Calculated properties

Compound  Symmetry  System  Theory  Remark  Result
Sn3CuAu2  P312  neutral antisite Cu on the Au sublattice (next to 2 Cu and 6 Sn), 36-atom cell  vdW-DF  -  electronic DOS in a window of about ±0.4 eV centered on the Fermi energy 0.376 states/eV per atom
VMgO3  Cmcm  Sb-for-vanadium substitution, 1 in 6  HSE06  doubtful  calculated largest gap near EF 1.479 eV